Computed values

hydrogenated amorphous silicon nitride (SiN:H) with 20% H (modelled as Si44N62H26), one Ne atom, at one cell's bottleneck, in a ring of 6 Si and 6 N atoms, centred 1.66 Å from the nearest atom of the undisturbed glass, closest contact Ne to H 1.96 Å | r2SCAN on r2SCAN+rVV10 geometries (remark: not checked against measurements; the glass is a bond-switching model) | barrier to permeation (highest point of the easiest path through the glass, relative to the free gas) 1.86 eV | barrier to diffusion (highest point of the easiest path through the glass, relative to the lowest site) 1.76 eV
densified SiO<sub>2</sub> glass, one He atom, diffusion bottleneck of a single cell, in an Si8O8 ring, centered 1.96 Å from the closest atom of the guest-free glass, closest contact d(He–O) = 2.23 Å | r2SCAN on r2SCAN+rVV10 geometries (remark: not checked against measurements; the glass is a bond-switching model) | barrier to permeation (highest point of the easiest path through the glass, relative to the free gas) 0.36 eV | barrier to diffusion (highest point of the easiest path through the glass, relative to the lowest site) 0.37 eV
a-Si<sub>4</sub>O<sub>5</sub>N<sub>2</sub>, one Kr atom, diffusion bottleneck of a single cell, in an Si7N3O4 ring, centered 2.1 Å from the closest atom of the guest-free glass, closest contact d(Kr–O) = 2.56 Å | PBE0-D3(BJ) on r2SCAN+rVV10 geometries (remark: not checked against measurements; a learned potential made the glass) | barrier to permeation (highest point of the easiest path through the glass, relative to the free gas) 3.43 eV | barrier to diffusion (highest point of the easiest path through the glass, relative to the lowest site) 3.28 eV
phosphorus-doped oxide (PSG) with 1 P per 8 Si (Si<sub>32</sub>P<sub>4</sub>O<sub>74</sub> cell), one H2O molecule | rev-vdW-DF2 on r2SCAN+rVV10 geometries (remark: not checked against measurements; the glass is a bond-switching model; in some cells a lower path may be missing, or one of the path's saddles is unconfirmed, so the barrier may be too low) | barrier to permeation (highest point of the easiest path through the glass, relative to the free gas, median over 5 cells) 0.27 eV | barrier to diffusion (highest point of the easiest path through the glass, relative to the lowest site, median over 5 cells) 0.77 eV
amorphous SiOCN (hydrogen content 11 at.%, cell composition Si<sub>40</sub>O<sub>40</sub>N<sub>18</sub>C<sub>10</sub>H<sub>14</sub>), one Ne atom, diffusion bottleneck of a single cell, in an Si7N2O5 ring, centered 1.73 Å from the closest atom of the guest-free glass, closest contact d(Ne–O) = 2.31 Å | rev-vdW-DF2 on r2SCAN+rVV10 geometries (remark: not checked against measurements; the glass is a bond-switching model) | barrier to permeation (highest point of the easiest path through the glass, relative to the free gas) 1.19 eV | barrier to diffusion (highest point of the easiest path through the glass, relative to the lowest site) 1.29 eV
borophosphosilicate glass (Si<sub>28</sub>B<sub>6</sub>P<sub>4</sub>O<sub>75</sub>, B:P:Si = 3:2:14), one Cl2 molecule, at one cell's bottleneck, in a ring of 5 Si, 1 B, 1 P and 7 O atoms, centred 2.19 Å from the nearest atom of the undisturbed glass, closest contact Cl to B 2.56 Å | rev-vdW-DF2 on r2SCAN+rVV10 geometries (remark: not checked against measurements; the glass is a bond-switching model) | barrier to permeation (highest point of the easiest path through the glass, relative to the free gas) 1.23 eV | barrier to diffusion (highest point of the easiest path through the glass, relative to the lowest site) 1.59 eV
a-Si<sub>2</sub>N<sub>2</sub>O, one Ne atom, at the bottleneck of a single glass model, ring made of 5 Si, 4 N and 1 O, centered 2.07 Å from the nearest atom of the undeformed glass, closest gas–glass pair Ne–N at 2.31 Å | r2SCAN on r2SCAN+rVV10 geometries (remark: not checked against measurements; a learned potential made the glass) | barrier to permeation (highest point of the easiest path through the glass, relative to the free gas) 1.88 eV | barrier to diffusion (highest point of the easiest path through the glass, relative to the lowest site) 1.79 eV
a-ZrO<sub>2</sub>, one Ne atom, diffusion bottleneck of a single cell, in an Zr4O4 ring, centered 1.53 Å from the closest atom of the guest-free glass, closest contact d(Ne–O) = 2.11 Å | r2SCAN on r2SCAN+rVV10 geometries (remark: not checked against measurements; a learned potential made the glass) | barrier to permeation (highest point of the easiest path through the glass, relative to the free gas) 3.13 eV | barrier to diffusion (highest point of the easiest path through the glass, relative to the lowest site) 2.39 eV
amorphous silicon oxycarbide with 9% C and no H (modelled as Si42C10O64), one H2 molecule | r2SCAN on r2SCAN+rVV10 geometries (remark: not checked against measurements; the glass is a bond-switching model) | barrier to permeation (highest point of the easiest path through the glass, relative to the free gas, median over 5 cells) 0.22 eV | barrier to diffusion (highest point of the easiest path through the glass, relative to the lowest site, median over 5 cells) 0.26 eV
a-Ta<sub>2</sub>O<sub>5</sub>, one Ar atom, at the limiting aperture of a single model cell, centered 1.24 Å from the closest atom of the undeformed glass, with a nearest contact of 2.64 Å from diffusant Ar to network O | r2SCAN on r2SCAN+rVV10 geometries (remark: not checked against measurements; a learned potential made the glass; bonds of the glass change; one of the path's saddles is unconfirmed, so the barrier may be too low) | barrier to permeation (highest point of the easiest path through the glass, relative to the free gas) 4.14 eV | barrier to diffusion (highest point of the easiest path through the glass, relative to the lowest site) 3.16 eV
porous carbon-doped oxide (SiCOH) with a methyl-to-silicon ratio of 2:3 (Si<sub>27</sub>C<sub>18</sub>O<sub>45</sub>H<sub>54</sub> supercell), one Kr atom, at the limiting aperture of a single model cell, centered 3.04 Å from the closest atom of the undeformed glass, with a nearest contact of 3.08 Å from diffusant Kr to network H | r2SCAN+rVV10 (remark: not checked against measurements; the glass is a bond-switching model; what the saddle joins is unconfirmed; a lower path may be missing; the top is approximate, as no saddle converged) | barrier to permeation (highest point of the easiest path through the glass, relative to the free gas) -0.11 eV | barrier to diffusion (highest point of the easiest path through the glass, relative to the lowest site) 0.09 eV | zero-point correction to the barrier to permeation 0.00 eV
a-Si<sub>3</sub>N<sub>4</sub>, one Ar atom | rev-vdW-DF2 on r2SCAN+rVV10 geometries (remark: not checked against measurements; a learned potential made the glass; in some cells a lower path may be missing, or the gas only turns or shifts at the saddle, or counted from a lower form of the glass) | barrier to permeation (highest point of the easiest path through the glass, relative to the free gas, median over 5 cells) 6.99 eV | barrier to diffusion (highest point of the easiest path through the glass, relative to the lowest site, median over 5 cells) 5.76 eV